Calculations on a slab model of the monoclinic ZrO2 (010) surface (P21/c, free-standing, 4 cation layers) (uncovered surfaces) with LDA on r2SCAN+rVV10 geometries (remark: not checked against measurements; the film left that phase as it relaxed, and what it became depends on the search) yield a surface excess energy per unit area relative to the parent crystal, averaged over both sides of 1.414 J m-2, a total energy relative to the bulk m-phase (P21/c) of 591.3 meV per cation and a magnitude of the vacuum-level offset between the two faces of 0.00 eV.
With PBE0-D3(BJ)/SMD//B3LYP-D4 with no outer waters, we obtain for the aqueous conversion of [In(C6H8N3O2)(H2O)3]²⁺ (octahedral, singlet, ligand bound by 1 amine N, 1 carboxyl O and 1 ring N, protonated at ring N) to [In(C6H10N3O2)(OH)2(H2O)3]²⁺ (octahedral, singlet, ligand bound by 1 carboxyl O, protonated at amine N and ring N ×2) (balanced by liquid water; ligand, in any protonation state: L-histidinate) (remark: not checked against measurements) a ΔG° at 25 °C of 23.8 kJ/mol.
With rev-vdW-DF2, we obtain for As-substituted Al3Sc(111) (one Al replaced in the terminating Al/Sc plane) (remark: run without spin, though it may be magnetic) a perpendicular height of arsenic measured from the outermost atoms of the clean surface of -0.05 Å, an off-centre displacement of the arsenic atom of 0.07 Å, a distance between As and the closest Sc atom of 2.79 Å, a distance between As and the closest Al atom of 2.96 Å, a net charge on arsenic (Bader partitioning) of -1.22 e and a maximum atomic displacement d_max in the host of 0.11 Å.
Calculations on the Σ33 (714)[11-2] symmetric tilt grain boundary in fcc Rh with PBEsol + Landauer transport (remark: the same calculation in r2SCAN missed its lab check; the boundary changed form in its last relaxation) yield an area-specific resistance of 0.362 fΩ m², a mean electron reflectance of 45.8 % and a ballistic Landauer conductance per unit area of 1.265 ×10¹⁵ S/m².
With one-shot HSE06 on r2SCAN+rVV10 orbitals and geometries, we obtain for a slab model of the monoclinic HfO2 (110) surface (P21/c, free-standing, 8 cation layers) (1 HCl(ads) per side per cell, cell area 38 Å²) (remark: not checked against measurements; sensitive to the arrangement of H; the k-mesh can miss a band edge) an electron affinity E_vac − E_C (bulk E_C, avg. of both faces) of 3.17 eV.
With r2SCAN+rVV10//rev-vdW-DF2, we obtain for the reaction Ru(cymene)(tmm)(g) + 14 (CH3)2NNH2(g) → Ru(s) + 14 CH3NCH2(g) + 14 HCN(g) + 24 H2(g) (cymene: p-cymene, tmm: trimethylenemethane) (remark: this method missed its lab check, putting depositions too far uphill) an electronic energy change of the reaction, ΔE of 30.47 eV, a ΔG at 200 °C with each gas at 1 bar of -2.16 eV, a ΔG at 300 °C with each gas at 1 bar of -7.51 eV and a ΔG at 400 °C with each gas at 1 bar of -12.94 eV.
With PBEsol ΔSCF on r2SCAN+rVV10 geometries, we obtain for a C atom (in CH3O; bonded to 3 H and O) of reacted MeOH (split into CH3O (on Ga) and H (on N)) on bare GaN(10-10) (coverage 1.01 per nm²) (remark: its lab check passed, but had no case like this; other products may be lower) a C 1s binding energy (referenced to the vacuum level of the adsorbate-free surface, calibrated to one measured line) of 290.23 eV.
With RPBE on r2SCAN+rVV10 geometries, we obtain for Ta single atom on pristine 1H-phase MoS2 monolayer, free-standing (remark: the same calculation in r2SCAN+rVV10 missed its lab check) a relative energy of the permeation transition state (reference: isolated atom) of -0.31 eV.
With r2SCAN-D4//ωB97X-D3(BJ), we obtain for the reaction TaOCl3(g) + e⁻ → TaCl3⁺(g) + O(g) + 2e⁻ (remark: not checked against measurements) a 0 K thermochemical threshold energy of 15.74 eV.
Calculations on CoCp2 adsorbed on α-cristobalite SiO2(101) with 4.9 Si-CH3 per nm² (0.61 intact molecules per nm²) with RPBE-D3//r2SCAN+rVV10 (remark: not checked against measurements) yield a ΔE_ads (negative means binding) of -0.51 eV.
With ωB97M-V/SMD//B3LYP-D4 with no outer waters, we obtain for aqueous [In(C4H3O4)(OH)(H2O)4]⁺ (octahedral, singlet, ligand bound by 1 carboxyl O, protonated at carboxyl O; ligand, in any protonation state: maleate) an orbital energy of the HOMO of -10.456 eV, a lowest unoccupied MO energy (orbital may be spatially diffuse) of -0.086 eV, a continuum solvation free energy ΔG_solv of -351.5 kJ/mol and a dipole moment (origin at the center of mass) of 9.79 D.
Calculations on the In(OH)2⁺ + OH dissociation channel of isolated In(OH)3⁺ with ωB97M-V//ωB97X-D3(BJ) (remark: not checked against measurements) yield a 0 K dissociation energy of 0.99 eV.
Calculations on a Ga atom (neighbours O at 1.87, 1.88, 1.90 and 1.95 Å; nearest metal In at 3.01 Å; 2.47 Å from the defect) at interstitial H (charge +1; as a hydroxyl; nearest metals Ga at 2.5 Å, In at 2.6 Å, In at 2.8 Å, Zn at 2.8 Å and Ga at 2.8 Å) in amorphous InGaZnO4 with HSE06 ΔSCF on r2SCAN geometries (remark: not checked against measurements; a learned potential made the glass; without the cell's charged background, about 0.2 eV higher per unit of positive charge) yield a Ga 2p core-level shift (CLS) from the mean Ga binding energy in the pristine film of 0.69 eV.
Calculations on the gas-phase dissociative ionization e⁻ + Ag(Me-amd) → Ag + Me-amd⁺ (rearranged) + 2 e⁻ (Me-amd: N,N'-dimethylacetamidinato) with B2GP-PLYP-D3(BJ)//ωB97X-D3(BJ) (remark: not checked against measurements) yield a 0 K thermochemical threshold energy of 10.12 eV.
Calculations on a Zn atom (bonded to 4 O; 3.94 Å from the defect) at interstitial H (charge -1; as a hydroxyl; nearest metals Ga at 2.3 Å, In at 2.7 Å, In at 2.7 Å, Zn at 3.1 Å and In at 3.2 Å) in amorphous indium gallium zinc oxide with an atomic ratio of In:Ga:Zn = 3:1:2 with r2SCAN meta-GGA (remark: not checked against measurements; a learned potential made the glass; metals trap two of the electrons, and in HSE06 such forms are almost never as stable as charge +1; includes a lasting rearrangement of the glass; without the cell's charged background, about 0.2 eV higher per unit of positive charge; with the core hole its sign may differ) yield a Zn 1s binding energy shift in the initial-state approximation, relative to the Zn mean in the pristine film of 0.48 eV and an initial-state contribution to the Zn 1s binding energy shift, referenced to the same atom with no defect present of 0.12 eV.
With HSE06 ΔSCF on r2SCAN+rVV10 geometries, we obtain for a surface N atom (bonded to H and Si, and to Si of the adsorbate; donating an H bond to N; 0.1 Å above the adsorbate-free surface's top heavy atom) beside the adsorbed product of the step N-H* + SiH(NMe2)3 → N-SiH(NMe2)2* + HNMe2 on NH2- and NH-covered beta-phase Si3N4(0001) (6.0 and 6.0 per nm², respectively) (adsorbed at an areal density of 0.67/nm²) (remark: its lab check passed, but had no case like this; the product may have lower forms) a N 1s binding energy (referenced to the vacuum level of the adsorbate-free surface, calibrated to one measured line) of 401.40 eV and a ΔBE(N 1s) vs. the substrate peak of 0.97 eV.
Calculations on gaseous Ti(vinyl)Cl3 (name: trichloro(vinyl)titanium) with ωB97X-D3(BJ) yield a zero-point vibrational energy of 1.250 eV.
Calculations on Zr incorporated on the Al sublattice in sapphire (aluminum(III) oxide) (lowest-energy configuration for each charge state) with HSE06 hybrid DFT (remark: not checked against measurements) yield an acceptor ionization energy (0/-1) of 7.38 eV, a pressure coefficient of the (0/-1) transition level relative to the valence band maximum of 16 meV/GPa and a shift per unit pressure of the (0/-1) trap depth measured from the conduction band edge, E_C − E_T of 35 meV/GPa.
Calculations on an isolated pair of neutral Li and Hg atoms (lowest electronic state found, spin-unrestricted) with scalar-relativistic Hartree-Fock (remark: unlike r2SCAN's) yield a net number of unpaired electrons at 0.35 Å of 3, a net number of unpaired electrons at 0.4 Å of 3, a net number of unpaired electrons at 0.6 Å of 3, a net number of unpaired electrons at 0.7 Å of 3 and a net number of unpaired electrons at 0.8 Å of 3.
With GGA-PBEsol, we obtain for Ta at the Σ11 (113) symmetric tilt grain boundary about [1-10] in bcc Mo (one segregated atom for every 0.99 nm² of boundary) (remark: only its sign in r2SCAN was checked against measurements) a solute-induced change in the work of separation per solute atom in the Rice-Wang model, lowest-energy site on either fracture surface (negative = embrittling) of 0.47 eV.
Calculations on CPbZr2 MAX phase (r2SCAN lattice parameters and atomic positions) with LAK + Boltzmann transport with a constant mean free path (remark: the same calculation in r2SCAN missed its lab check; so anisotropic that a polycrystal's value can lie far from the mean) yield a Hall carrier density at 295 K from the absolute value of the average Hall coefficient of 2.38 ×10²² cm⁻³ and a carrier Hall mobility normalised to a mean free path of 1 nm at 295 K of 1.89 cm²/Vs.
Calculations on the 180° wall between polar domains on the (11-20) plane of wurtzite Al0.667Mg0.167Ti0.167N (armchair IDB, one random alloy configuration, 240 sites) with r2SCAN on r2SCAN+rVV10 geometries (remark: not checked against measurements) yield an areal energy density of the domain wall of 243 mJ/m² and a mean domain-wall motion barrier (rigid planar wall, one step) of 162 mJ/m².
With scalar-relativistic CCSD(T), we obtain for a neutral Al atom interacting with a neutral Se atom in vacuum (lowest-energy state found, with respect to the isolated atoms) (remark: not checked against measurements) an interaction energy at a separation of 0.5 Å of 901.3 eV, an interaction energy at a separation of 0.7 Å of 300.2 eV, an interaction energy at a separation of 0.8 Å of 180.4 eV, an interaction energy at a separation of 0.9 Å of 114.1 eV, an interaction energy at a separation of 1 Å of 75.03 eV and an interaction energy at a separation of 1.1 Å of 50.32 eV.
With scalar-relativistic r2SCAN, we obtain for a neutral N atom interacting with a neutral Tl atom in vacuum (lowest electronic state found, positive when Tl carries the partial positive charge) a dipole moment at a separation of 0.2 Å of 0.46 D, a dipole moment at a separation of 0.25 Å of 1.47 D, a dipole moment at a separation of 0.3 Å of 1.09 D, a dipole moment at a separation of 0.35 Å of 0.23 D, a dipole moment at a separation of 0.4 Å of -0.86 D and a dipole moment at a separation of 0.45 Å of -2.03 D.